Formula & System & Theory & Remark & Result \\
\hline
bare (0001) surface of α-Al$_{2}$O$_{3}$ & surface Al atom (bonded to 5 O; 1.7 Å below the adsorbate-free surface's top heavy atom) beside the adsorbed product of the step WF5* → WF4* + F* (earlier: WF6 dissociates at its bond to F), at a coverage of 0.73/nm² & HSE06 ΔSCF on r²SCAN+rVV10 geometries & its lab check passed, but had no case like this; the product may have lower forms & ΔE$_{B}$(Al 2p3/2) relative to the substrate line 0.91 eV \\
hydroxylated h-La$_{2}$O$_{3}$(0001) with 10.0 OH nm⁻² & Al atom (in C3H8AlO2; bonded to 2 O, and to 2 O of the surface) of the adsorbed product of the step O-AlMe(OiPr)* + H2O → O-Al(OH)(OiPr)* + CH4 (earlier: AlMe2(OiPr) monomer binds at O-H and loses Me as CH4), at a coverage of 0.83/nm² & HSE06 ΔSCF on r²SCAN+rVV10 geometries & not checked against measurements; one of several forms of this termination; the surface is metastable, as it has a lower form; the product may have lower forms; a little less sure, as it converged slowly & Al 2p3/2 binding energy shift vs. gaseous dimethylaluminum isopropoxide (reference Al bonded to O and 2 C) -2.25 eV \\
AlN(0001) surface with three F atoms per four surface Al atoms & Al atom (bonded to 2 C and Cl, and to F of the surface) of intact adsorbed AlMe2Cl, at a coverage of 1.00/nm² & PBEsol ΔSCF on r²SCAN+rVV10 geometries & its lab check passed, but had no case like this; the slab has an unscreened polarization field; the slab's own field lowers the top's lines by roughly 0.55 eV against the substrate's; at best metastable, as a reacted form is lower; a bond of the surface opens & ΔE$_{B}$(Al 2p3/2) relative to the substrate line 1.09 eV \\